Computed values

LDA run on Sn₂CGe (#115) finished: compression modulus = 85 GPa